Computed values

crystal  symmetry  system  method  remark  result
gas-phase oxygen transfer Ir(Me-amd)(CO) + N2O → IrO(Me-amd)(CO) + N2  -  Me-amd: N,N'-dimethylacetamidinate  PW6B95-D3(BJ)//ωB97X-D3(BJ)  the same calculation in ωB97M-V missed its lab check on activation energies; strong spin-orbit coupling is left out; a far lower saddle may exist  enthalpy of activation at 298 K (singlet pathway, from separated reactants) 1.5 kJ/mol
orthorhombic Hf0.5Zr0.5O2 sandwiched between two TiN(111) electrodes with 5.6 extra O/nm²  -  O atom (bonded to 3 Ti at 1.99 to 2.36 Å and 1 Hf at 2.10 Å; 2.2 Å from the defect's centre; 1.2 Å outside the electrode's outer plane that the polarization points towards) at interstitial F (2.4 Å into the orthorhombic Hf0.5Zr0.5O2 from the electrode's outer plane that the polarization points towards) in a stack  LAK ΔSCF on r2SCAN geometries  atoms' shifts narrowly missed their lab check; one small model of the interface; the oxide has a head-to-head domain wall; the shift's zero is unsure by a few tenths of an eV  O 1s BE shift with respect to the mean pristine orthorhombic Hf0.5Zr0.5O2 line between 3 and 5.5 Å from the metal -0.54 eV
cubic yttria  -  zirconium atom occupying an yttrium lattice site paired with a silicon atom occupying an yttrium lattice site, charge +1, spin 1/2, on the Y site with 6 O at a mean 2.28 Å and the Y site with 6 O at a mean 2.28 Å, about C1 symmetry, nucleus: O with 1 Si at 1.66 Å, 2 Y at 2.49 to 2.66 Å and 1 Zr at 2.76 Å, 2.76 Å from the atom with the most spin  DFT-HSE06  this charge is never the stable one  smallest-magnitude principal value of the ¹⁷O hyperfine tensor -36.6 MHz; intermediate-magnitude principal value of the ¹⁷O hyperfine tensor -37.2 MHz; ¹⁷O principal hyperfine coupling constant (largest in magnitude) -43.6 MHz; core spin-polarisation contribution to A_iso(¹⁷O) 0.85 MHz
GaP (gallium phosphide)  -  vacant phosphorus site paired with a silicon atom occupying a gallium lattice site, charge +1, spin 1/2, about Cs symmetry, nucleus: Ga with 4 P at 2.36 to 2.37 Å, 7.66 Å from the atom with the most spin, mean of 2 alike  DFT-HSE06  this charge is never the stable one  atomic spin population (Voronoi partitioning) 0.010 electrons; Ns↑ − Ns↓ in the atom's PAW sphere 0.002 electrons; PAW-sphere p spin population of the atom 0.006 electrons; d-projected spin magnetization within the atom's PAW sphere 0.001 electrons
Mo interstitial in a-Y2O3  -  charge state +3, averaged over the lowest-energy site in each cell  DFT-r2SCAN  this method missed its lab check; a learned potential made the glass  separation of the molybdenum atom from its closest neighbor 2.09 Å
AlTiN2  I41/amd  carbon in an interstitial position, stablest configuration, C reservoir: diamond  r2SCAN+rVV10 on rescaled r2SCAN geometries  not checked against measurements  energy of solution ΔE_sol (ZPE not included) 4.77 eV
Si (silicon)  -  substitutional selenium paired with substitutional nitrogen, spin magnetic moments of 0 and 1 μB in charge states +1 and 0, respectively  HISS + one-dimensional multiphonon theory with HSE06 coupling  depends on the cell's size; other routes probably dominate; such values missed their lab check badly, and real capture can be far faster  direct NMP electron capture cross section, 300 K, charge state +1 1.8e-14 cm²
pristine Al(111) slab  -  band of the Mo-O stretch of O bonded to Al and Mo (one mode per cell) at the reacting site after the step MoO2Cl2 → MoOCl2* + O*, 1.1 nm² per periodic cell  rev-vdW-DF2  the product may have lower forms  mean bond distance of the stretching bonds 1.842 Å
reaction Ru(dmbd)(CO)3(g) + 2 CH3CH2OH(g) → Ru(s) + 2 CH3CHO(g) + 2 CH3CCH(g) + 3 HCHO(g)  -  dmbd: 2,3-dimethylbutadiene  ωB97M-V with measured sublimation enthalpies  this method missed its lab check  ΔH_298K for the reaction 6.26 eV
reaction CoCp(CO)2* → CoCp(CO)* + CO* on Si-terminated CoSi2(111) precovered with 3.4 (Cp) per nm²  -  slab cell with a surface area of 1.49 nm²  r2SCAN+rVV10//rev-vdW-DF2  the same calculation in rev-vdW-DF2 missed its lab check on clean surfaces' barriers; the barrier may be far too high, as the path may not begin at the reactant's lowest pose; the layer rearranges into a higher form than its reference, and a lower one may exist; the search may have missed a lower arrangement of the layer  activation energy from the adsorbed reactant 1.04 eV; transition-state energy referenced to the vapour-phase reactant 0.27 eV
(111)-oriented copper with 4.6 × 10¹⁴ oxygen atoms/cm² added to its bare surface  -  recoil ejection of CuO from the surface, kick along the outward normal to the group CuO as a whole with ligands that it shared with its neighbours, which has 9 Cu-Cu and 2 O-Cu bonds to the surface and whose Cu lies 1.10 Å below the highest atom, 0.66 nm² cell at 0 K  r2SCAN molecular dynamics  this method missed its lab check on differences between elements' cohesive energies; the threshold for a recoil of one of its atoms alone could be quite different  recoil energy threshold 7.75 eV; minimum recoil energy for ejection over the removal energy at frozen geometry 1.22
protolysis of Pt(MeCp)Me3 with CH3CH2OH in the gas phase, yielding Pt(CH3CH2O)(CH3)3 + MeCpH  -  MeCpH: 1-methylcyclopentadiene  ωB97X-D3(BJ)  -  ΔS_rxn at 298 K and 1 bar 26.9 J/(mol K); ΔZPVE from reactants to products -2.3 kJ/mol
Al4Sb3As  P-43m  interstitial B, an ordered alloy  DD-RSH-CAM  -  nearest-neighbour B–Al distance, charge state +1 2.00 Å; nearest-neighbour B–Al distance, charge state 0 2.04 Å; nearest-neighbour B–As distance, charge state -1 1.98 Å
theta-aluminum oxide  -  vacant oxygen site paired with a fluorine atom occupying an oxygen lattice site, charge 0, spin 1/2, on the O site with 3 Al at a mean 1.83 Å and the O site with 3 Al at a mean 1.79 Å, about C1 symmetry, nucleus: F with 3 Al at 1.92 to 2.14 Å, part of the defect, 2.14 Å from the atom with the most spin  DFT-HSE06  in a test radical the isotropic part was over 25% off the all-electron value  principal fluorine-19 hyperfine coupling closest to zero 292 MHz; middle-magnitude ¹⁹F HFC tensor principal component 294 MHz; ¹⁹F principal hyperfine coupling constant (largest in magnitude) 359 MHz; core-polarisation correction to a_iso(¹⁹F) -7.68 MHz
a-Al2O3/a-InGaZnO4 stack  -  O atom (bonded to 1 O at 1.49 Å and 2 Al at 1.88 to 1.89 Å; bonded to the added O; 3.0 Å into the amorphous Al2O3 from the interface) at interstitial O (charge 0; 2.3 Å into the amorphous Al2O3 from the interface) in a stack  DFT-HSE06  one small model of the interface; includes a wider rearrangement of the stack; atoms move off their sites  IAO partial charge on O in the ground state -0.44 e
gaseous Ir(MeCp)(chd)  -  name: (1,3-cyclohexadiene)(methylcyclopentadienyl)iridium  G0W0@ωB97X-D3(BJ)//ωB97X-D3(BJ)  not checked against measurements  binding energy of occupied level 7, counted from the highest, with levels of like energy grouped 11.6 eV; binding energy of occupied level 8, counted from the highest, with levels of like energy grouped 12.3 eV; binding energy of occupied level 9, counted from the highest, with levels of like energy grouped 12.6 eV; binding energy of occupied level 10, counted from the highest, with levels of like energy grouped 12.9 eV; binding energy of occupied level 11, counted from the highest, with levels of like energy grouped 13.3 eV; binding energy of occupied level 12, counted from the highest, with levels of like energy grouped 13.4 eV